DFT-LDA run on MgHfSiO5 (C2/c, no. 15) finished: heat of formation = -3.4 eV/atom